First-principles data

compound & symmetry & case & theory & remark & result \\
\hline
Ti$_2$IrRhNi$_2$Al$_2$ & P$\bar{4}$m2, No. 115 & - & DFT-PBEsol & - & density of states within about 0.4 eV of the Fermi level 0.805 states/eV per atom \\
UNiGa5 & P4/mmm & neutral Ni-on-Ga antisite (12-fold site), 28-atom cell & DFT (r2SCAN) & not the ground state & density of states within about 0.4 eV of the Fermi level 0.535 states/eV per atom; spin polarisation near the Fermi level 23.42 %; largest spin moment on one atom 2.115 μB \\
Ag$_2$CrGaF$_8$ (010) & Cmmm, No. 65 & 11.4 Å film & DFT-PBEsol & - & magnetic moment 0.25 μB/atom \\
germanium monophosphide & - & 2D sheet & DFT (LDA) & - & electron affinity 4.72 eV \\
NaSbS2 & C2/m & - & TASK & doubtful & hole mass (harmonic mean over directions) 0.937 m_e \\
La$_2$AgAs (001) & Cmcm, No. 63 & 8.8 Å film & hybrid DFT (HSE06) & doubtful: it includes the strain energy of another functional's geometry & surface energy 0.59 J/m2 \\
rock-salt indium monoarsenide (110) & - & 4.0 Å film & hybrid DFT (HSE06) & - & density of states within about 0.2 eV of the Fermi level 0.216 states/eV per atom \\
CuGeSiP$_3$ (010) & Cm, No. 8 & 5.6 Å film & DFT (r2SCAN) & - & mean distance to the nearest neighbour 2.248 Å; distance between the film's outermost nuclei 4.460 Å; shortest distance between two atoms 2.195 Å \\
Nb$_7$S$_{12}$ & C2/m, No. 12 & - & r2SCAN+D3(BJ) & - & density of states within about 0.4 eV of the Fermi level 0.520 states/eV per atom \\
Ti$_2$Pd$_2$InSb & Fdd2, No. 43 & Ge substituting for In, 1 in 4 & DFT (r2SCAN) & - & substitution energy 0.00 eV \\
Ag$_2$In & - & (001)-oriented film, about 12 Å thick ({0001} on the underlying hexagonal axes), with Au for the outermost In & DFT-PBEsol & doubtful & density of states within about 0.2 eV of the Fermi level 0.375 states/eV per atom \\
Rb2Na2Mg3CdBi4 & Fmm2 & - & DFT (r2SCAN) & - & elastic Debye temperature 143.5 K \\
Li$_3$AlGa$_2$O$_6$ & C2/m, No. 12 & neutral Li vacancy (site 2 of 2), 36-atom cell & DFT (r2SCAN) & - & net spin moment of the cell 1 μB; largest spin moment on one atom 0.112 μB \\
Mg$_{14}$InBi & P4/mmm, No. 123 & neutral Mg self-interstitial, 32-atom cell, from the pure elements & DFT-PBEsol & - & formation energy 1.91 eV \\
RuSbAs (010) & P2$_1$/c, No. 14 & 6.4 Å film & HSEsol & - & ionization potential 5.30 eV \\
ilmenite-type cadmium metatitanate & - & - & PBEsol+DMFT & - & largest lasting moment of a d shell in the paramagnet 0.036 μB; largest instantaneous moment of a d shell 1.167 μB \\
Nb$_2$Mo$_3$S$_7$Se$_3$ & - & 2D sheet & DFT (r2SCAN) & - & lattice constant a 3.292 Å; lattice constant b 28.53 Å; height between the outermost atoms 3.322 Å \\
Cs$_4$KCuO$_2$Te & P4/mmm, No. 123 & - & DFT (r2SCAN) & - & volume 36.2 Å³/atom \\
TiPd$_3$ (100) & I4/mmm, No. 139 & 7.7 Å film & DFT (LDA) & - & density of states within about 0.2 eV of the Fermi level 0.637 states/eV per atom \\
HfTi$_3$As$_2$P$_2$ (11$\bar{2}$0) & P3m1, No. 156 & 8.9 Å film & DFT-PBEsol & - & work function 4.21 eV \\
HfTiNi$_2$ (010) & P2$_1$/m, No. 11 & 9.9 Å film & DFT (LDA) & - & density of states within about 0.2 eV of the Fermi level 0.932 states/eV per atom \\
VNiGe (001) & Pnma, No. 62 & 14.0 Å film & OFR2 & - & density of states within about 0.2 eV of the Fermi level 0.830 states/eV per atom \\
Sn3GeSi9C & Cm & - & PET-OMat-S (machine-learned potential) & - & volume 21.4 Å³/atom \\
Nb$_3$CrAl$_2$C$_2$ & P3m1, No. 156 & - & PET-OMat-S (machine-learned potential) & - & elastic constant C44 126.1 GPa; Poisson's ratio (Hill average) 0.232; longitudinal speed of sound in a polycrystal 7.014 km/s; transverse speed of sound in a polycrystal 4.145 km/s; elastic Debye temperature 567.6 K \\
CdHg$_2$Zn$_2$Se$_5$ & R3m, No. 160 & - & Stillinger-Weber (force field) & without LO-TO splitting & highest zone-center phonon 318 cm-1 \\
Rb2CoI4 & P21/m & neutral I vacancy (site 1 of 3), 28-atom cell, from the pure elements & DFT (r2SCAN) & - & formation energy 2.38 eV \\
YGeBi (001) & Cmcm, No. 63 & 10.4 Å film & DFT-PBEsol & - & density of states within about 0.2 eV of the Fermi level 0.467 states/eV per atom \\
GdCo$_2$Si$_2$ & I4/mmm, No. 139 & - & PBEsol+DMFT & - & largest lasting moment of a d shell in the paramagnet 0.134 μB; largest instantaneous moment of a d shell 1.376 μB \\
Zr$_4$NiSn & P4/mcc, No. 124 & neutral Ni vacancy, 24-atom cell & HISS & - & density of states within about 0.4 eV of the Fermi level 0.806 states/eV per atom \\
KTlCl$_4$ (101) & I4$_1$/a, No. 88 & 12.6 Å film & DFT-PBEsol & - & ionization potential 7.00 eV \\
AgNiS2 & P63/mmc & (11-20) surface, 6.6 Å film & SG4 & doubtful: it includes the strain energy of another functional's geometry & surface energy 0.61 J/m2 \\
Cd$_5$S$_3$Te$_2$ & Imm2, No. 44 & - & DFT-PBEsol & - & volume 28.2 Å³/atom \\